Computed values

[r²SCAN+rVV10 with HSE06 band edges] monoclinic zirconia(110) covered by hexagonal tungsten mononitride (10-10) (remark: this method failed a lab check: a barrier's change between two metals on one substrate): electron barrier = 1.69 eV, hole barrier = 3.51 eV
[r²SCAN+rVV10 with HSE06 band edges] orthorhombic yttrium fluoride (010)/monoclinic barium bismuthate (010) heterostructure: valence offset (film less substrate) = -4.46 eV, conduction offset (film less substrate) = 5.26 eV
[r²SCAN+rVV10] hafnium oxide (210) (polar orthorhombic hafnia type) covered by niobium(110) (remark: this method failed a lab check: a work of adhesion's change between two substrates): work of separation = 1.73 J/m², work of adhesion (at most twice the metal's surface energy) = 1.73 J/m², contact angle = 108 degrees
[r²SCAN+rVV10 with HSE06 band edges] rhombohedral RbTmO₂(0001)/hexagonal tungsten diselenide (0001) heterostructure (remark: 4f levels left out): valence offset (film less substrate) = 0.435 eV, conduction offset (film less substrate) = 4.14 eV
[r²SCAN+rVV10] cubic zirconium nitride (100) on a cubic indium phosphide (110) substrate: shortest distance across = 2.68 Å, interface dipole = -2.49 eV
[dielectric-dependent PBE0] a-BaO/gallium nitride insulator-semiconductor interface (remark: a learned potential made the glass): calculated insulator gap = 3.70 eV
[r²SCAN+rVV10 with HSE06 band edges] silica(100) (P4₁2₁2)/cubic silicon(111) heterostructure, coincidence cell 2: valence offset (film less substrate) = -3.68 eV, conduction offset (film less substrate) = 2.76 eV; vs measured: the interface of SiO2 with Si: valence band offset 4.8 eV (Si's edge is the higher), conduction band offset 3.2 eV (SiO2's edge is the higher, degenerate Si, zero-field barrier from I-V curve shape, internal photoemission)
[r²SCAN+rVV10] Fm-3m NdSb(100) on Fm-3m CaO(100): shortest distance across = 2.34 Å, interface dipole = 1.67 eV
[r²SCAN+rVV10] Pnnm CaCl2(010) on P-3m1 BaMg2Bi2(0001): work of separation = 0.481 J/m², shortest distance across = 2.42 Å, interface dipole = 0.655 eV
[r2SCAN] Mn₄FeGa [#12]: volume = 13.3 Å³/atom
[r²SCAN+rVV10 with HSE06 band edges] monoclinic InGa₃N₄(010) [wurtzite (11-20)] covered by β-DyH₂(110) (remark: this method failed a lab check: a barrier's change between two metals on one substrate; 4f levels left out): electron barrier = 0.0338 eV, hole barrier = 2.15 eV
[r²SCAN+rVV10] rhombohedral Bi₃Se₄(0001) on a hexagonal zinc sulfide (10-10) [4H polytype] substrate, coincidence cell 3 (remark: this method failed a lab check: work of separation): work of separation = 0.364 J/m²
[r²SCAN+rVV10] TiO2-terminated cubic perovskite-type barium titanate (001) covered by indium(101): spacing = 2.47 Å
[r²SCAN+rVV10] face-centered cubic platinum(100) on a rock-salt ThGe(100) substrate: work of separation = 4.31 J/m², shortest distance across = 2.53 Å, contact potential = 1.98 eV
[r²SCAN+rVV10] Pm-3m Ni3Ge(110) on Fm-3m K2SnCl6(110) (remark: this method failed a lab check: work of separation): work of separation = 1.57 J/m²
[r²SCAN+rVV10 with HSE06 band edges] bilayer with In2Se3-tet on top of MgPSe₃ (remark: this method failed a lab check: barrier for holes): hole barrier from the lower sheet into the upper = -1.10 eV
[r²SCAN+rVV10 with HSE06 band edges] monoclinic hexaindium heptasulfide (100)/cubic germanium(110) heterostructure: valence offset (film less substrate) = -0.158 eV, conduction offset (film less substrate) = -0.124 eV
[r2SCAN] BaZnAsF [#129]: calculated band gap = 0.59 eV
[r²SCAN+rVV10 with HSE06 band edges] antifluorite sodium oxide (111)/hexagonal tungsten diselenide (0001) heterostructure: valence offset (film less substrate) = 0.294 eV, conduction offset (film less substrate) = 2.47 eV
[r²SCAN+rVV10 with HSE06 band edges] R-3m LaCuO2(01-12) on Pnma GeSe(100): valence offset (film less substrate) = -1.32 eV, conduction offset (film less substrate) = 1.17 eV
[an optimally tuned hybrid (PBE-based)] Ca₂(O₂)F₂ [#12]: calculated excess of the least direct gap over the band gap, by the optimally tuned hybrid = 0.53 eV, tuned share of exact exchange at short range = 39.4 %, spread of the Wannier function that it's tuned on = 1.82 Å²
[r²SCAN+rVV10] P-6m2 WN(10-10) on Pnma SrZrO3(010) (remark: this method failed a lab check: work of separation): work of separation = 1.72 J/m²
[r²SCAN+rVV10] R-3m Bi(0001) on P-3m1 SrMg2As2(0001), fit 2 (remark: this method failed a lab check: work of separation): work of separation = 0.427 J/m²
[r²SCAN+rVV10 with HSE06 band edges] cubic copper niobium sulfide (100)/cubic silicon(100) heterostructure: valence offset (film less substrate) = -1.05 eV, conduction offset (film less substrate) = 0.414 eV